{"formula": "Fe2 Mn3", "sg": "P4₁32", "xc": "r2SCAN meta-GGA", "per-atom electron population of the occupied Mn(3d) states": 5.6, "Mn 3d-band center vs. E_F (occupied states) [eV]": -2.95, "per-atom electron population of the occupied Fe(3d) states": 6.9, "Fe 3d-band center vs. E_F (occupied states) [eV]": -2.20}
{"formula": "Ho1 Ru2 Si2", "sg": "I4/mmm", "xc": "r2SCAN meta-GGA", "per-atom electron population of the occupied Ho(5d) states": 2.0, "Ho 5d-band center vs. E_F (occupied states) [eV]": -2.83, "per-atom electron population of the occupied Ru(4d) states": 7.6, "Ru 4d-band center vs. E_F (occupied states) [eV]": -2.50, "per-atom electron population of the occupied Si(3p) states": 2.7, "Si 3p-band center vs. E_F (occupied states) [eV]": -3.60}
{"formula": "As3 La2 Mn1 Rh4", "sg": "P4̄m2", "xc": "r2SCAN meta-GGA", "per-atom electron population of the occupied La(5d) states": 2.2, "La 5d-band center vs. E_F (occupied states) [eV]": -2.84, "per-atom electron population of the occupied La(4f) states": 0.2, "La 4f-band center vs. E_F (occupied states) [eV]": -2.08, "per-atom electron population of the occupied Mn(3d) states": 5.5, "Mn 3d-band center vs. E_F (occupied states) [eV]": -3.15}
{"formula": "Fe1 Ni1 O9 P2 Zn1", "sg": "Pnma", "xc": "r²SCAN+U", "per-atom electron population of the occupied P(3p) states": 1.0, "barycentre of the filled part of the P 3p band referenced to the valence band edge E_v [eV]": -5.65, "per-atom electron population of the occupied O(2p) states": 5.1, "barycentre of the filled part of the O 2p band referenced to the valence band edge E_v [eV]": -3.43}